monoclinic HfSbTe4 (space group C2/m, #12), 2D slab, layer count 2 by r2SCAN+D3(BJ) → mean nearest-neighbour (NN) spacing 2.899 Å, thickness between the outermost atoms 10.27 Å, mean layer spacing 6.727 Å
tetragonal CoGe3Ti4(101) surface (space group I4/mcm, #140), d_slab = 4.4 Å by DFT-r2SCAN → mean nearest-neighbour (NN) spacing 2.465 Å, film thickness t from the outermost nuclear positions 3.047 Å, shortest interatomic distance 2.289 Å
ZrIr2Si, (001) film, about 10 Å thick (on the ordered crystal's own axes), with Co for the outermost Ir by DFT-PBEsol → mean nearest-neighbour (NN) spacing 2.396 Å, thickness between the outermost atoms 9.231 Å, distance from a substituent to the closest unsubstituted atom of the slab 2.201 Å
Ca2Ni (space group Cmcm), (001) surface, 4.0 Å film by DFT-PBEsol → mean nearest-neighbour (NN) spacing 2.490 Å, film thickness t from the outermost nuclear positions 2.905 Å, shortest interatomic distance 2.191 Å
monoclinic Hf2PdSi2(100) surface (space group C2/m, #12), d_slab = 8.9 Å by DFT-r2SCAN → mean nearest-neighbour (NN) spacing 2.531 Å, film thickness t from the outermost nuclear positions 8.224 Å, shortest interatomic distance 2.376 Å
hexagonal CuGeSr(11-20) surface (space group P-6m2, #187), d_slab = 6.2 Å by DFT-r2SCAN → mean nearest-neighbour (NN) spacing 2.615 Å, film thickness t from the outermost nuclear positions 4.098 Å, shortest interatomic distance 2.308 Å
GaNi2P, (010) thin film, roughly 8 angstroms thick, using the ordered phase's crystallographic axes, outermost phosphorus atoms replaced by antimony by DFT-PBEsol → mean nearest-neighbour (NN) spacing 2.271 Å, thickness between the outermost atoms 8.797 Å, distance from a substituent to the closest unsubstituted atom of the slab 2.545 Å
orthorhombic CN2Nb3(001) surface (space group Immm, #71), d_slab = 9.4 Å by DFT-r2SCAN → mean nearest-neighbour (NN) spacing 2.124 Å, film thickness t from the outermost nuclear positions 7.753 Å, shortest interatomic distance 2.049 Å
cubic AgZn2Zr(110) surface (space group Fm-3m, #225), d_slab = 6.8 Å by DFT-r2SCAN → mean nearest-neighbour (NN) spacing 2.732 Å, film thickness t from the outermost nuclear positions 4.896 Å, shortest interatomic distance 2.688 Å
SrMgZn2F8 (space group Cmmm), (010) surface, 10.6 Å film by DFT-HSE06 → mean nearest-neighbour (NN) spacing 2.018 Å, film thickness t from the outermost nuclear positions 9.560 Å, shortest interatomic distance 1.890 Å
hexagonal PbSe(10-10) surface (space group P63/mmc, #194), d_slab = 14.6 Å by DFT-r2SCAN → mean nearest-neighbour (NN) spacing 2.953 Å, film thickness t from the outermost nuclear positions 13.31 Å, shortest interatomic distance 2.918 Å
tetragonal BiF2Sr2(101) surface (space group I4/mmm, #139), d_slab = 3.9 Å by DFT-r2SCAN → mean nearest-neighbour (NN) spacing 2.571 Å, film thickness t from the outermost nuclear positions 2.176 Å, shortest interatomic distance 2.387 Å
orthorhombic O3Rh2(010) surface (space group Pbcn, #60), d_slab = 7.7 Å by DFT-r2SCAN → mean nearest-neighbour (NN) spacing 1.976 Å, film thickness t from the outermost nuclear positions 7.043 Å, shortest interatomic distance 1.864 Å
orthorhombic V3W(001) surface (space group Cmcm, #63), d_slab = 4.3 Å by DFT-r2SCAN → mean nearest-neighbour (NN) spacing 2.436 Å, film thickness t from the outermost nuclear positions 2.059 Å, shortest interatomic distance 2.409 Å
Ru2Si2Yb, (100) thin film, ~8 Å thick, outermost Ru replaced by Au by DFT-PBEsol → mean nearest-neighbour (NN) spacing 2.476 Å, thickness between the outermost atoms 6.415 Å, distance from a substituent to the closest unsubstituted atom of the slab 2.365 Å
tetragonal Pd4Sb2Y(001) surface (space group P42/mnm, #136), d_slab = 8.6 Å by DFT-r2SCAN → mean nearest-neighbour (NN) spacing 2.704 Å, film thickness t from the outermost nuclear positions 6.837 Å, shortest interatomic distance 2.605 Å
tetragonal InLa3Mg2(101) surface (space group P4/mmm, #123), d_slab = 14.8 Å by DFT-r2SCAN → mean nearest-neighbour (NN) spacing 3.355 Å, film thickness t from the outermost nuclear positions 13.86 Å, shortest interatomic distance 3.244 Å
HfRh3Ge2 (space group P63/mmc), (10-10) surface, 7.3 Å film by DFT-r2SCAN → mean nearest-neighbour (NN) spacing 2.495 Å, film thickness t from the outermost nuclear positions 6.021 Å, shortest interatomic distance 2.373 Å
tetragonal Co3Fe4Pd(100) surface (space group I4/mmm, #139), d_slab = 7.7 Å by DFT-PBEsol → mean nearest-neighbour (NN) spacing 2.386 Å, film thickness t from the outermost nuclear positions 6.122 Å, shortest interatomic distance 2.335 Å
tetragonal FeTaZr2(110) surface (space group P4mm, #99), d_slab = 10.9 Å by DFT-r2SCAN → mean nearest-neighbour (NN) spacing 2.688 Å, film thickness t from the outermost nuclear positions 8.888 Å, shortest interatomic distance 2.446 Å
cubic AgF6NiRb2(110) surface (space group Fm-3m, #225), d_slab = 5.9 Å by DFT-r2SCAN → mean nearest-neighbour (NN) spacing 2.094 Å, film thickness t from the outermost nuclear positions 5.321 Å, shortest interatomic distance 1.790 Å
Ti6C5 (space group C2/m), (110) surface, 4.4 Å film by DFT-r2SCAN → mean nearest-neighbour (NN) spacing 1.997 Å, film thickness t from the outermost nuclear positions 3.386 Å, shortest interatomic distance 1.956 Å
Cu3Sn, (001) thin film, ~10 Å thick, outermost Sn replaced by Al by DFT-PBEsol → mean nearest-neighbour (NN) spacing 2.531 Å, thickness between the outermost atoms 7.421 Å, distance from a substituent to the closest unsubstituted atom of the slab 2.508 Å
alpha-cristobalite GeO2(100) surface (space group P41212, #92), d_slab = 10.0 Å by DFT-HSE06 → mean nearest-neighbour (NN) spacing 1.737 Å, film thickness t from the outermost nuclear positions 7.109 Å, shortest interatomic distance 1.720 Å
Ni2SbZr2, (100) thin film, roughly 10 angstroms thick, using the ordered phase's crystallographic axes, outermost nickel atoms replaced by cobalt by DFT-PBEsol → mean nearest-neighbour (NN) spacing 2.539 Å, thickness between the outermost atoms 8.756 Å, distance from a substituent to the closest unsubstituted atom of the slab 2.366 Å
monoclinic CoGeSc2Si(001) surface (space group C2/m, #12), d_slab = 8.3 Å by DFT-r2SCAN → mean nearest-neighbour (NN) spacing 2.494 Å, film thickness t from the outermost nuclear positions 6.420 Å, shortest interatomic distance 2.242 Å
rhombohedral TaTe2 (space group R3m, #160), 2D slab, layer count 2 by r2SCAN+D3(BJ) → mean nearest-neighbour (NN) spacing 2.793 Å, thickness between the outermost atoms 10.59 Å, mean layer spacing 6.963 Å
orthorhombic Cu2SSe2Si(100) surface (space group Cmc21, #36), d_slab = 5.7 Å by DFT-HSE06 → mean nearest-neighbour (NN) spacing 2.245 Å, film thickness t from the outermost nuclear positions 3.905 Å, shortest interatomic distance 2.207 Å
rhombohedral Pb3SSn2Te4(11-20) surface (space group R3m, #160), d_slab = 6.7 Å by DFT-r2SCAN → mean nearest-neighbour (NN) spacing 2.841 Å, film thickness t from the outermost nuclear positions 4.556 Å, shortest interatomic distance 2.530 Å
hcp Ti(10-11) surface, d_slab = 15.4 Å by DFT-r2SCAN → mean nearest-neighbour (NN) spacing 2.835 Å, film thickness t from the outermost nuclear positions 13.57 Å, shortest interatomic distance 2.802 Å
HfZrMoZn (space group F-43m), (110) surface, 9.3 Å film by DFT-r2SCAN → mean nearest-neighbour (NN) spacing 2.766 Å, film thickness t from the outermost nuclear positions 7.019 Å, shortest interatomic distance 2.688 Å
Ge2Ti, (0001) thin film, ~11 Å thick, outermost Ti replaced by Hf by DFT-PBEsol → mean nearest-neighbour (NN) spacing 2.670 Å, thickness between the outermost atoms 9.117 Å, distance from a substituent to the closest unsubstituted atom of the slab 2.711 Å